Simulation summary

HISS gives the (11-20) surface of Y-Ni-Zn-Sn compound YNi4ZnSn2 (space group R-3m, No. 166) (10.5-Å-thick slab) (remark: doubtful: it includes the strain energy of another functional's geometry) a surface formation energy of 1.40 J m⁻².
r²SCAN gives the (11-20) surface of SrAg2Te2 (strontium silver telluride) (space group P-3m1, No. 164) (13.9-Å-thick slab) a surface formation energy of 0.38 J m⁻².
r2SCAN+SOC gives the (110) surface of TaSi2C3 (space group Cmc2_1, No. 36) (9.8-Å-thick slab) a surface formation energy of 2.52 J m⁻².
HSE06 gives the (110) surface of BaSrMgIn (space group F-43m) (11.7 Å film) (remark: doubtful: it includes the strain energy of another functional's geometry) a surface formation energy of 0.43 J m⁻².